water molecule taken up intact or as two OH groups by an amorphous oxide of indium, gallium and zinc in the atomic ratio 1:1:2, at a site beside a void where it rests at charge 0 as two hydroxyls, with O bonded to Zn at 2.06 Å, Zn at 2.08 Å, In at 2.18 Å, and O bonded to Ga at 1.90 Å, Zn at 2.07 Å
functional: r2SCAN
remark: a learned potential made the glass; not checked against measurements, and a related check on crystals missed; one site in one model; includes a lasting rearrangement of the glass
energy as two hydroxyls less that as the whole molecule: -0.68 eV